DFT results

Within HSE06+SOC, mobile electrons in topaz (Al₂SiO₄F₂) is found to have a thermopower at 600 K for a doping level of 1e+18 cm⁻³ of -480 μV/K, a thermopower at 600 K for a doping level of 1e+19 cm⁻³ of -285 μV/K and a thermopower at 600 K for a doping level of 1e+20 cm⁻³ of -114 μV/K.

Mobile holes (h⁺) in monoclinic Y₂AgP₂O in C2/m, #12 was studied in HSE06+SOC, where its thermopower at 600 K for a doping level of 1e+18 cm⁻³ equals 96 μV/K, its thermopower at 600 K for a doping level of 1e+19 cm⁻³ equals 346 μV/K, its thermopower at 600 K for a doping level of 1e+20 cm⁻³ equals 197 μV/K and its thermopower at 600 K for a doping level of 1e+21 cm⁻³ equals 59 μV/K.